We ran r²SCAN+rVV10 on atomic Br adsorbed on fluorinated monoclinic HfO2(-111), with 18.3 F per nm² (adsorbate density 0.76 nm^-2) (remark: the surface is metastable, as it has a lower form; a bond of the surface opens) and found that its deformation energy of the surface is 0.27 eV, its interaction energy of adsorbate and substrate frozen in their adsorbed geometries is -0.70 eV, its Ec^nl contribution to E_ads is -0.19 eV and its zero-point energy change upon adsorption (ΔZPE) is 0.01 eV. When an O atom (bonded to 2 In and 1 Ga at 1.88 to 2.16 Å) in InGaZnO₄ (amorphous, low density, 5.53 g/cm³) (non-defective cell, melt-quench realization 8) is calculated with HSE06 on r²SCAN geometries (remark: such values missed their lab check; a learned potential made the glass), the C_Q(¹⁷O) is 7.10 MHz. When the reaction HfCp(NMe2)3 → C11H22HfN3* + H* (by C-H scission; HfCp(NMe2)3 = (cyclopentadienyl)tris(dimethylamido)hafnium) at a full inhibitor layer of butanoic acid (bound by nPrCOOH → C4H7O* + O* + ½ H2; 4.0 per nm²) on clean W(110) surface (1.48 nm² supercell) is calculated with rev-vdW-DF2//r²SCAN+rVV10 (remark: not checked against measurements; a product has no bond to the surface, and might desorb), the ΔE_rxn (separated reactants → adsorbed products) is -0.24 eV. When the aqueous reaction HF + [Si(OH)(BH3)(SiH3)2]⁻ → [SiF(OH)(BH3)(SiH3)]⁻ + SiH4 (undissociated molecules at 1 mol/L in pure water, no explicit solvent) is calculated with DLPNO-CCSD(T)/CBS//B3LYP-D4 plus ωB97M-V/SMD solvation (remark: ωB97M-V favors borates' fluorination far too much, to judge by measurements; the continuum hydrates HF too weakly; continuum solvation is poor at so high a charge), the change in Gibbs energy on reaction at 25 °C is -140.8 kJ/mol. When F replacing O in the TaN(001) / a-Al₂O₃ / TaN(001) stack with 4.8 O atoms per nm² in excess (2.1 Å from the outermost atomic plane of the electrode at interface 1, coordinated by 2 Al and 1 Ta, 8.0×10¹³ cm⁻²) is calculated with LAK (remark: one site in one model), the change in the electrode's Bader electron count caused by the defect is 0.43 and the fluorine Bader charge is -0.89 e. When gaseous Cp⁺ (triplet, cation of: cyclopentadienyl radical) is calculated with ωB97X-D3(BJ), the E_ZPE is 2.217 eV. We ran ωB97M-V//ωB97X-D3(BJ) on the dipolar dissociation (DD) channel e + Mo(CF₃)F₅ → F⁻ + [Mo(CF₃)F₄]⁺ + e (gas phase, rearranged cation) (remark: not checked against measurements) and found that its thermochemical onset at 0 K is 9.05 eV. When a surface N atom (bonded to 2 H and Si, and to Ta of the adsorbate; donating 2 H bonds to N; level with the adsorbate-free surface's top heavy atom) beside intact adsorbed TaF5 on β-Si₃N₄(0001) slab terminated by 6.0 NH₂ and 6.0 NH per square nanometer of surface (0.67 nm⁻² coverage) is calculated with HSE06 ΔSCF on r²SCAN+rVV10 geometries (remark: its lab check passed, but had no case like this), the N 1s BE (vs. E_vac of the adsorbate-free surface, one-point calibration to experiment) is 403.03 eV and the nitrogen 1s core-electron binding energy shift (ΔCEBE) from the same level in the substrate is 2.60 eV. When gaseous Ir(EtCp) (name: (ethylcyclopentadienyl)iridium) is calculated with PBE0-D3(BJ)//ωB97X-D3(BJ) (remark: not checked against measurements), the IP_vert is 6.37 eV, the adiabatic ionization potential is 6.23 eV, the electron affinity at the fixed neutral geometry is 0.97 eV, the adiabatic electron affinity (EA_a) is 1.07 eV and the vertical photodetachment energy of the anion is 1.19 eV. We ran ωB97M-V//ωB97X-D3(BJ) on gaseous ZnFI (name: fluoroiodozinc) (remark: not checked against measurements) and found that its adiabatic ionization potential is 10.09 eV and its adiabatic electron affinity (EA_a) is 1.15 eV. When SiH₃SiH₂SiH₂* decomposition to SiH₂SiH₂* and SiH₃* over the Si-terminated (210) facet of TiSi (lattice parameters ordered b < c < a) is calculated with harmonic transition-state theory on rev-vdW-DF2 (remark: this method missed its lab check on barriers), the 300 °C reverse rate constant per site at unit coverages, log10(k/s⁻¹) is 5.3. We ran r²SCAN-D4//ωB97X-D3(BJ) on electron-attachment-induced NH₂ loss from gas-phase WCl₅(NH₂) giving WCl₅⁻ (remark: not checked against measurements) and found that its thermochemical onset at 0 K is -0.74 eV.